Formula & Symmetry & Case & Functional & Remark & Result \\
\hline
short-circuited Pt(110)/Hf$_{0.5}$Zr$_{0.5}$O$_2$(001)/Pt(110) capacitor with a polar Pca2_1 film & - & 8-cation-plane slab with ordered cations, fcc Pt epitaxially strained to the slab, atomically abrupt contacts, no domain walls, zero of polarization at cubic fluorite & PBEsol with a finer k-mesh on r2SCAN+rVV10 geometries & the same calculation in r2SCAN+rVV10 missed its lab check; the electrode is strained by up to 5.7%; an electrode reconstructed; includes any change in the interface's bonding & change in the electron barrier on polarization switching (pointing away from the electrode minus toward it) -0.81 eV \\
IrSi & Pnma & V migration by the vacancy mechanism, on Ir's site, paired with a vacancy of Ir, axes b < a < c, rich limits set by the pure elements or spontaneous vacancies, ignoring other compounds & optB86b-vdW on r2SCAN geometries & the same calculation in r2SCAN missed its lab check; an upper bound; diffusion in real samples may be far faster & activation energy of diffusion with equilibrium vacancies (Ir-rich) 4.42 eV; activation energy of diffusion with equilibrium vacancies (Si-rich) 3.12 eV \\
low-cristobalite SiO$_2$(101) carrying 4.9 single (Q³) SiOH groups per 100 Å² & - & reaction O-W(NtBu)2(NMe2)* + H → O-W(NtBu)2* + HNMe2 (ligand's removal by a hydrogen atom; following O-H* + W(NtBu)2(NMe2)2 → O-W(NtBu)2(NMe2)* + HNMe2; the grafted W is bonded to one O of the surface), lateral cell size 1.63 nm² & HSE06-D3(BJ)//r2SCAN+rVV10 & - & calculated gap of the thin slab with its surface states (before the step) 5.09 eV; highest occupied level of the slab (before the step, relative to vacuum) -6.15 eV; lowest unoccupied level of the slab (before the step, relative to vacuum) -1.06 eV; calculated gap of the thin slab with its surface states (at the transition state) 2.36 eV; calculated gap of the thin slab with its surface states (after the step, with any gaseous product gone) 3.30 eV; highest occupied level of the slab (after the step, with any gaseous product gone, relative to vacuum) -5.94 eV \\
h-BN-like AlN with 8.33% Sb substitution on the cation sublattice, layers constrained to be planar & - & stress-free, Al$_{44}$Sb$_4$N$_{48}$ SQS supercell, one configuration & r2SCAN+rVV10 & not checked against measurements & lattice constant a 3.357 Å; lattice constant c 4.217 Å \\
Si(100) 2×1 with both atoms of every dimer bearing one F & - & etch step F(g) → F (on its neighbour Si), with the surface's Si-Si parted (the first reaction of F• near the C-Si back bond of (*Si)CF3; once the site has reacted with 2 F2; C in place of the reacting Si atom), A = 1.18 nm² per surface cell & r2SCAN+rVV10 & - & zero-point correction to the reaction energy (from the separated reactants to the product) 0.06 eV \\
Al(CH$_2$CHCH$_2$)I$_2$* dissociation to AlI$_2$* + CH$_2$CHCH$_2$* on Ni$_2$Al$_3$(10$\bar{1}$1)-Al & - & - & harmonic transition-state theory on r2SCAN+rVV10//rev-vdW-DF2 & the same calculation in rev-vdW-DF2 missed its lab check on barriers; the barrier may be too low, as DFT didn't follow the whole path & log10 of the forward rate constant in s⁻¹ (200 °C) 4.6; log10 of the forward rate constant in s⁻¹ (300 °C) 6.0; log10 of the forward rate constant in s⁻¹ (400 °C) 6.9; log10 of the backward rate constant in s⁻¹ (300 °C, per site at unit coverages) 6.1; log10 of the reaction probability per collision from the gas (300 °C) 0.0 \\
amorphous phase of Ti$_{72}$Al$_{18}$N$_{10}$ & - & melt-quench model & LDA on PBEsol geometries & one sample is partly crystalline; a learned potential made the glass & density of states at the Fermi level 1.1 states/(eV atom) \\
wurtzite ZnO & P63mc & Ag on Zn's site next to Mg on Zn's site, charge +1, spin 1, about C1 symmetry, nucleus: Zn with 4 O at 1.95 to 2.03 Å, 3.31 Å from the atom with the most spin & HSE & - & quadrupole coupling eQVzz/h of ⁶⁷Zn 13.3 MHz; field-gradient asymmetry η 0.34; net spin on the atom (in its Voronoi cell) 0.003 electrons; net s spin on the atom (in its PAW sphere) -0.003 electrons; net p spin on the atom (in its PAW sphere) -0.002 electrons; net d spin on the atom (in its PAW sphere) 0.008 electrons \\
substitutional Ni on Si sites at the (131) twin boundary of C54-TiSi$_2$ & - & substituting on the most open Si site, one solute atom per 0.73 nm², with a the shortest axis and c the longest & r²SCAN & not checked against measurements & segregation energy from a substitutional site in bulk TiSi2 (negative if bound) -1.24 eV \\
H* release from Mo((CH$_3$)$_3$CN)2(N(CH$_3$)$_2$)2* to form Mo((CH$_3$)$_3$CN)2(CH$_3$NCH$_2$)(N(CH$_3$)$_2$)* on Mo(321) bearing a coadsorbed B layer of 16.2 atoms per nm² & - & lateral cell area: 1.67 nm² & optB88-vdW//rev-vdW-DF2 & the same calculation in rev-vdW-DF2 missed its lab check on clean surfaces' barriers; the barrier may be far too high, as the path may not begin at the reactant's lowest pose; only an estimate, as no saddle converged & energy of the transition state relative to the gas-phase reactant -2.65 eV \\
cubic SrTiO$_3$ (Pm-3m) doped with Zr on 3.7% of the Ti sites (6.2×10²⁰ cm⁻³) & - & neutral dopants on a regular lattice, r2SCAN cell of the dopant-free crystal, SOC off & r²SCAN & not checked against measurements; forms that distort the whole host were lower & dopant scattering potential for electrons (rms matrix element times cell volume, between states 0.54 Å⁻¹ apart and 0.04 eV from the band edge) 43 eV Å³ \\
the gas-phase oxidative addition Co(CO)3 + CH4 → CoH(CH3)(CO)3 & - & - & transition-state theory with Eckart tunneling on CCSD(T)//ωB97X-D3(BJ) & the same calculation in ωB97M-V missed its lab check on rates; a large T1 diagnostic; may be far slower at low pressure; its basis overbinds saddles with such heavy atoms, so the barrier is probably too low & log10 of the rate constant in cm³ molecule⁻¹ s⁻¹ (100 °C, high-pressure limit) -20.4; log10 of the rate constant in cm³ molecule⁻¹ s⁻¹ (200 °C, high-pressure limit) -18.6; log10 of the rate constant in cm³ molecule⁻¹ s⁻¹ (300 °C, high-pressure limit) -17.4; log10 of the rate constant in cm³ molecule⁻¹ s⁻¹ (400 °C, high-pressure limit) -16.6 \\